DFT results

Calculations on Mg on Cu's site in NaCuTiS3 [Pnma] (in the growth that favours it most) with r2SCAN with HSE06 band edges yield a formation energy (E<sub>F</sub> = E<sub>g</sub>/2) of 1.04 eV.